Simulation summary

With r²SCAN, we obtain for half-Heusler BiNiTm a bulk modulus of 93 GPa.
Calculations on MgZnV2O6 (space group Cm) with r²SCAN+U yield a bulk modulus of 101 GPa.